| crystal | space group | theory | remark | result |
|---|---|---|---|---|
| CoI$_2$ | C2/m, No. 12 | rev-vdW-DF2 | not checked against measurements; open d shells are described poorly without a U | harmonic-phonon reaction free energy for formation from solid Co and I2 gas (200 °C, 1 bar) -0.021 eV atom⁻¹; harmonic-phonon reaction free energy for formation from solid Co and I2 gas (300 °C, 1 bar) 0.030 eV atom⁻¹; harmonic-phonon reaction free energy for formation from solid Co and I2 gas (400 °C, 1 bar) 0.079 eV atom⁻¹ |
| Co$_{23}$B$_6$ | Fm$\bar{3}$m, No. 225 | optB88-vdW//rev-vdW-DF2 | not checked against measurements; a lower electronic state may exist | harmonic-level free energy change on formation from the elements at 200 °C -0.138 eV atom⁻¹; harmonic-level free energy change on formation from the elements at 300 °C -0.139 eV atom⁻¹; harmonic-level free energy change on formation from the elements at 400 °C -0.140 eV atom⁻¹ |
| ZrCl | R$\bar{3}$m, No. 166 | RPBE//rev-vdW-DF2 | not checked against measurements; its phonons are doubtful | harmonic-phonon reaction free energy for formation from solid Zr and Cl$_2$ gas (200 °C, 1 bar) -0.992 eV atom⁻¹; harmonic-phonon reaction free energy for formation from solid Zr and Cl$_2$ gas (300 °C, 1 bar) -0.947 eV atom⁻¹; harmonic-phonon reaction free energy for formation from solid Zr and Cl$_2$ gas (400 °C, 1 bar) -0.903 eV atom⁻¹ |
| MoAl3 | C2/m | r2SCAN+rVV10//rev-vdW-DF2 | not checked against measurements | harmonic-level free energy change on formation from the elements at 200 °C -0.319 eV atom⁻¹; harmonic-level free energy change on formation from the elements at 300 °C -0.313 eV atom⁻¹; harmonic-level free energy change on formation from the elements at 400 °C -0.307 eV atom⁻¹ |
| Al$_9$Rh$_2$ | P2$_1$/c, No. 14 | rev-vdW-DF2 | not checked against measurements | harmonic-level free energy change on formation from the elements at 200 °C -0.490 eV atom⁻¹; harmonic-level free energy change on formation from the elements at 300 °C -0.488 eV atom⁻¹; harmonic-level free energy change on formation from the elements at 400 °C -0.486 eV atom⁻¹ |
| o-Zr$_3$N$_4$ | - | RPBE//rev-vdW-DF2 | not checked against measurements | harmonic-phonon reaction free energy for formation from solid Zr and N$_2$ gas (200 °C, 1 bar) -1.101 eV atom⁻¹; harmonic-phonon reaction free energy for formation from solid Zr and N$_2$ gas (300 °C, 1 bar) -1.048 eV atom⁻¹; harmonic-phonon reaction free energy for formation from solid Zr and N$_2$ gas (400 °C, 1 bar) -0.995 eV atom⁻¹ |
| Pd$_6$P | P2$_1$/c, No. 14 | rev-vdW-DF2 | not checked against measurements; counts from a falsely ferromagnetic state of an element | formation free energy at 200 °C with harmonic phonons, referenced to solid Pd and black phosphorus -0.309 eV atom⁻¹; formation free energy at 300 °C with harmonic phonons, referenced to solid Pd and black phosphorus -0.311 eV atom⁻¹; formation free energy at 400 °C with harmonic phonons, referenced to solid Pd and black phosphorus -0.313 eV atom⁻¹ |
| Ti$_3$Si | P4$_2$/n, No. 86 | rev-vdW-DF2 | not checked against measurements | harmonic-level free energy change on formation from the elements at 200 °C -0.483 eV atom⁻¹; harmonic-level free energy change on formation from the elements at 300 °C -0.482 eV atom⁻¹; harmonic-level free energy change on formation from the elements at 400 °C -0.480 eV atom⁻¹ |